{"compound": "Ti4Ag2Al9Fe", "space_group": "Cm", "system": "close pair", "method": "HSE06 hybrid DFT", "DOS near E_F (about ±0.4 eV) [states/eV per atom]": 0.341, "spin polarization near the Fermi level [%]": 4.71, "M_tot per cell [μB]": 4.051, "largest on-site spin moment [μB]": 3.023}
{"compound": "BaSrO₂(112̄0) surface", "space_group": "P6̄m2, no. 187", "system": "9.1 Å film", "method": "r²SCAN+D3(BJ)", "VBM depth below vacuum [eV]": 2.2}
{"compound": "KLiCu2Cl4", "space_group": "I222", "system": "(001) surface, 16.0 Å film", "method": "HISS", "calculated band-gap energy [eV]": 4.5}
{"compound": "Sr₄NiPd₃In₄", "space_group": "Pm, no. 6", "method": "r2SCAN meta-GGA", "ΔH_f [eV atom⁻¹]": -0.6}
{"compound": "NbNiAs(001) surface", "space_group": "Pnma, no. 62", "system": "3.6 Å film", "method": "r²SCAN+rVV10", "DOS near E_F (about ±0.2 eV) [states/eV per atom]": 1.014}
{"compound": "MgAlNO", "space_group": "Pca21", "system": "Cu substituting for Mg, 1 in 8", "method": "PBEsol+SOC", "M_tot per cell [μB]": 0.996, "largest on-site spin moment [μB]": 0.499, "max. abs. orbital moment on a single atom [μB]": 0.148}
{"compound": "Ta₂Ir₅RuSi₄", "space_group": "I4/mmm, no. 139", "method": "rev-vdW-DF2", "excess enthalpy over a mechanical mixture of P4/mmm TaRu₃Si₂ and P4/mmm TaIr₃Si₂ [meV/atom]": -64.39}
{"compound": "Fr₃As", "space_group": "P6₃/mmc, no. 194", "system": "neutral H interstitial defect, 24-atom cell, from the pure elements", "method": "r2SCAN meta-GGA", "formation enthalpy [eV]": 0.2}
{"compound": "Sm₂OS₂", "space_group": "P2₁/c, no. 14", "method": "PET-OMat-S+D3(BJ) (machine-learned potential)", "cell volume per atom [A^3/atom]": 20}
{"compound": "SnGe₄Se₄Te(112̄0) surface", "space_group": "R3m, no. 160", "system": "6.0 Å film", "method": "PET-MAD-S 1.6 (machine-learned potential)", "surface energy [J m⁻²]": 0.4}
{"compound": "Ge4SiC", "space_group": "I-4m2", "system": "neutral Si interstitial, 30-atom cell", "method": "HISS", "DOS near E_F (about ±0.4 eV) [states/eV per atom]": 0.006}
{"compound": "Ca₂SnO₄", "space_group": "Imma, no. 74", "lab value": "Ca2SnO4 (Pbam): band gap 5.05 eV", "method": "TASK", "calculated largest spacing between adjacent energy levels near the Fermi level [eV]": 4.078, "calculated energy of the lowest unoccupied state relative to the highest occupied state [eV]": 4.078}
{"compound": "Zn₄SeS₃", "space_group": "Cm, no. 8", "method": "PET-OMat-S (machine-learned potential)", "cell volume per atom [A^3/atom]": 21}
{"compound": "Ag₃AsS₄(100) surface", "space_group": "Pmn2₁, no. 31", "system": "3.9 Å film", "method": "MS0", "remark": "doubtful: it includes the strain energy of another functional's geometry", "surface energy [J m⁻²]": 0.3}
{"compound": "CaSnP₂O₈", "space_group": "C2/m, no. 12", "method": "DFT (PBEsol)", "cell volume per atom [A^3/atom]": 13}
{"compound": "V₅S₄(101) surface", "space_group": "I4/m, no. 87", "system": "5.9 Å film", "method": "HSE06 hybrid DFT", "remark": "doubtful: it includes the strain energy of another functional's geometry", "surface energy [J m⁻²]": 1.6}
{"compound": "Ga₃AlSb₄", "space_group": "Amm2, no. 38", "system": "Te incorporated on the Sb sublattice (next to 4 Ga), 1 in 16", "method": "r2SCAN meta-GGA", "lattice parameter a [Å]": 4.390, "lattice parameter b [Å]": 8.725, "unit cell dimension c [Å]": 12.26, "mean dopant-site bond length (CN = 4) [Å]": 2.764, "relative change in mean atomic volume [%]": 1.119}
{"compound": "Mg₂Co₄AsP₃", "space_group": "Amm2, no. 38", "method": "DFT (PBEsol)", "cell volume per atom [A^3/atom]": 13}
{"compound": "Pt₆Ni₅P", "space_group": "Immm, no. 71", "method": "TM", "DOS near E_F (about ±0.4 eV) [states/eV per atom]": 1.113, "spin polarization near the Fermi level [%]": -50.20, "largest on-site spin moment [μB]": 0.786}
{"compound": "cubic AlP", "system": "Te incorporated on the Al sublattice, 3.7% Te", "method": "DFT (PBEsol)", "remark": "doubtful", "M_tot per cell [μB]": 0.239, "largest on-site spin moment [μB]": 0.026}
{"compound": "BaCaGe(100) surface", "space_group": "Pnma, no. 62", "system": "17.0 Å film", "method": "HSE06 hybrid DFT", "VBM depth below vacuum [eV]": 3.8}
{"compound": "Y₅Ir₄Ni(110) surface", "space_group": "P4/mmm, no. 123", "system": "9.4 Å film", "method": "HISS", "calculated band-gap energy [eV]": 0.0}
{"compound": "NiSiP₂", "space_group": "P4̄m2, no. 115", "system": "neutral P-on-Ni antisite, 32-atom cell", "method": "optB86b-vdW", "DOS near E_F (about ±0.4 eV) [states/eV per atom]": 0.344}
{"compound": "Al₂B₂P₃Sb", "space_group": "R3m, no. 160", "system": "neutral P monovacancy (site 3 of 3), 32-atom cell, from the pure elements", "method": "TM", "remark": "doubtful: it includes the strain energy of another functional's geometry", "formation enthalpy [eV]": 2.4}
{"compound": "V₄Ru₄Ir₅", "space_group": "I4/m, no. 87", "method": "PET-MAD-S 1.6 (machine-learned potential)", "wavenumber of the lowest-lying optical phonon at the Brillouin zone centre (negative if imaginary) [cm-1]": 66.65}
{"compound": "HfMoN₂(112̄0) surface", "space_group": "P6̄m2, no. 187", "system": "5.9 Å film", "method": "DFT (PBEsol)", "DOS near E_F (about ±0.2 eV) [states/eV per atom]": 0.592}
{"compound": "MgYRh", "space_group": "P6̄2m, no. 189", "method": "r²SCAN+SOC", "remark": "doubtful: it includes the strain energy of another functional's geometry", "ΔH_f [eV atom⁻¹]": -0.7}
{"compound": "IrAl3", "space_group": "P63/mmc", "system": "Hf substituting for Ir, 5.56% Hf", "method": "DFT (PBEsol)", "DOS near E_F (about ±0.4 eV) [states/eV per atom]": 0.229}
{"compound": "LaVO₃", "space_group": "Pnma, no. 62", "system": "P incorporated on the O sublattice (5-fold site), 1 in 24", "method": "DFT (PBEsol)", "remark": "not the ground state; doubtful: the moment doesn't fit the electron count, so bands are partly filled on this k-mesh", "DOS near E_F (about ±0.4 eV) [states/eV per atom]": 0.508, "spin polarization near the Fermi level [%]": 77.10, "M_tot per cell [μB]": 14.82, "largest on-site spin moment [μB]": 1.484}
{"compound": "Ta₃WCu₄Al₄", "space_group": "Cm, no. 8", "system": "neutral Ta monovacancy (next to 5 Al, 7 Cu, 3 Ta and 1 W), 36-atom cell, from the pure elements", "method": "DFT-LDA", "remark": "doubtful: it includes the strain energy of another functional's geometry", "formation enthalpy [eV]": 4.1}
{"compound": "Na5CuN2", "space_group": "I4/mmm", "method": "r2SCAN meta-GGA", "ΔH_f [eV atom⁻¹]": 0.1}
{"compound": "FeRh₂Sn", "space_group": "I4/mmm, no. 139", "system": "neutral Fe monovacancy, 32-atom cell, from the pure elements", "method": "MACE-MPA-0 (machine-learned potential)", "formation enthalpy [eV]": 0.4}